First-principles data

compound; space group; method; remark; ΔE_mix vs. I-42m Zn2CdHgSe4 and I-42m Zn2CdHgTe4 [meV/atom]
Zn2CdHgTe2Se2; C2; OFR2; doubtful: it includes the strain energy of another functional's geometry; 6.924